First-principles data

[LAK on r²SCAN geometries] non-crystalline In–Ga–Zn oxide with [In]:[Ga]:[Zn] = 4:1:1, O atom (bonded to 2 In, 1 Ga and 1 Zn at 2.05 to 2.17 Å), defect-free, melt-quenched sample 1 (remark: such values missed their lab check; a learned potential made the glass): ¹⁷O C_Q = -1.94 MHz
[HSE06 on r²SCAN geometries] non-crystalline In–Ga–Zn oxide with [In]:[Ga]:[Zn] = 1:3:2, O atom (bonded to 1 In and 2 Ga; 2.82 Å from the defect) at interstitial H (charge -1; as H on metal; nearest metals Zn at 1.8 Å, In at 1.9 Å, Ga at 2.7 Å, In at 3.2 Å and Ga at 3.2 Å) (remark: such values missed their lab check; a learned potential made the glass; usually not the lowest form at this charge): ¹⁷O C_Q = -5.47 MHz
[DFT (r2SCAN)] amorphous In-Ga-Zn oxide (In:Ga:Zn = 3:1:2), O atom (bonded to 2 In and 2 Zn; 2.55 Å from the defect) at an O vacancy holding one H (charge -1; as H on metal; the missing O was bonded to 3 In and 1 Zn; nearest metals Zn at 1.7 Å, In at 2.1 Å, In at 2.4 Å, In at 2.5 Å and In at 3.5 Å) (remark: such values missed their lab check; a learned potential made the glass; it may ionize in a larger cell; metals trap two of the electrons, and in HSE06 such forms are almost never as stable as charge +1): ¹⁷O C_Q = 3.53 MHz, η (EFG) = 0.56
[HSE06 on r²SCAN geometries] amorphous InGaZnO₄, O atom (bonded to 1 In, 1 Ga and 3 Zn at 1.95 to 2.64 Å), defect-free, melt-quenched sample 6 (remark: such values missed their lab check; a learned potential made the glass): ¹⁷O C_Q = -2.80 MHz
[LAK on r²SCAN geometries] non-crystalline In–Ga–Zn oxide with [In]:[Ga]:[Zn] = 2:2:1, O atom (bonded to 2 Ga and 1 Zn at 1.80 to 1.96 Å), defect-free, melt-quenched sample 8 (remark: such values missed their lab check; a learned potential made the glass): ¹⁷O C_Q = 5.15 MHz
[HSE06 on r²SCAN geometries] amorphous In-Ga-Zn oxide (In:Ga:Zn = 2:1:1), O atom (bonded to 3 In at 2.09 to 2.15 Å), defect-free, quenched sample 5 (remark: such values missed their lab check; a learned potential made the glass): ¹⁷O C_Q = 4.68 MHz
[HSE06 on r²SCAN geometries] non-crystalline In–Ga–Zn oxide with [In]:[Ga]:[Zn] = 2:1:2, O atom (bonded to 3 Zn at 1.90 to 1.95 Å), defect-free, melt-quenched sample 3 (remark: such values missed their lab check; a learned potential made the glass; the sign means little, as η is near 1): ¹⁷O C_Q = 3.80 MHz
[DFT (r2SCAN)] non-crystalline In–Ga–Zn oxide with [In]:[Ga]:[Zn] = 3:1:1, O atom (bonded to 2 In and 1 Ga; 2.43 Å from the defect) at interstitial H (charge -1; as H on metal; nearest metals Zn at 1.6 Å, Zn at 1.7 Å, In at 2.6 Å, In at 2.7 Å and In at 3.5 Å) (remark: such values missed their lab check; a learned potential made the glass; usually not the lowest form at this charge; includes a lasting rearrangement of the glass): ¹⁷O C_Q = 2.84 MHz, η (EFG) = 0.17
[HSE06 on r²SCAN geometries] amorphous In-Ga-Zn oxide (In:Ga:Zn = 1:3:6), O atom (bonded to 4 Zn; 3.33 Å from the defect) at interstitial H (charge +1; as a hydroxyl; nearest metals Zn at 2.4 Å, Zn at 2.5 Å, Zn at 2.5 Å, Zn at 2.6 Å and Ga at 2.8 Å) (remark: such values missed their lab check; a learned potential made the glass): ¹⁷O C_Q = 1.74 MHz
[LAK on r²SCAN geometries] amorphous In-Ga-Zn oxide (In:Ga:Zn = 5:1:6), O atom (bonded to 2 In and 2 Zn; 2.98 Å from the defect) at an O vacancy (charge +2; the missing O was bonded to 3 In and 1 Zn; nearest metals In at 2.4 Å, In at 2.5 Å, Zn at 2.7 Å, In at 2.9 Å and Zn at 3.1 Å) (remark: such values missed their lab check; a learned potential made the glass): ¹⁷O C_Q = -2.15 MHz
[HSE06 on r²SCAN geometries] a-In-Ga-O (cation ratio In:Ga = 1:1), O atom (bonded to 2 In and 1 Ga; 3.55 Å from the defect) at interstitial H (charge +1; as a hydroxyl; nearest metals In at 2.6 Å, Ga at 2.8 Å, In at 2.8 Å, Ga at 3.0 Å and Ga at 3.0 Å) (remark: such values missed their lab check; a learned potential made the glass): ¹⁷O C_Q = 5.21 MHz
[HSE06 on r²SCAN geometries] amorphous In-Ga oxide (In:Ga = 1:2), O atom (bonded to 2 In and 1 Ga; 2.72 Å from the defect) at interstitial H (charge -1; as H on metal; nearest metals In at 1.8 Å, Ga at 2.1 Å, Ga at 3.1 Å, Ga at 3.4 Å and Ga at 3.7 Å) (remark: such values missed their lab check; a learned potential made the glass; usually not the lowest form at this charge): ¹⁷O C_Q = 7.07 MHz
[LAK on r²SCAN geometries] a-In-Zn-O (cation ratio In:Zn = 1:2), O atom (bonded to 2 In and 2 Zn; 4.00 Å from the defect) at interstitial H (charge -1; as H on metal; nearest metals In at 1.9 Å, In at 1.9 Å, In at 3.1 Å, Zn at 3.1 Å and Zn at 3.2 Å) (remark: such values missed their lab check; a learned potential made the glass; usually not the lowest form at this charge): ¹⁷O C_Q = -1.31 MHz
[LAK on r²SCAN geometries] amorphous Ga2O3, O atom (bonded to 3 Ga; to 4 Ga without the defect; 2.54 Å from the defect) at an O vacancy (charge 0; the missing O was bonded to 3 Ga; nearest metals Ga at 1.5 Å, Ga at 1.6 Å, Ga at 2.2 Å, Ga at 3.4 Å and Ga at 3.5 Å) (remark: such values missed their lab check; a learned potential made the glass): ¹⁷O C_Q = 4.63 MHz
[LAK on r²SCAN geometries] non-crystalline In–Ga–Zn oxide with [In]:[Ga]:[Zn] = 4:2:3, O atom (bonded to 3 In and 1 Ga at 2.12 to 2.29 Å), defect-free, melt-quenched sample 3 (remark: such values missed their lab check; a learned potential made the glass): ¹⁷O C_Q = 2.07 MHz
[HSE06 on r²SCAN geometries] a-In-Zn-O (cation ratio In:Zn = 1:1), O atom (bonded to 2 In and 1 Zn; 2.79 Å from the defect) at an O vacancy holding one H (charge +1; as H on metal; the missing O was bonded to 4 In; nearest metals In at 2.1 Å, In at 2.1 Å, In at 2.4 Å, In at 2.5 Å and In at 3.6 Å) (remark: such values missed their lab check; a learned potential made the glass): ¹⁷O C_Q = 5.29 MHz